DFT results

Calculations on SrTiSb (I4/mmm, tetragonal) (biaxially strained by +0.5% in the (110) plane) with r2SCAN yield a strain normal to the (110) plane of -0.180 %.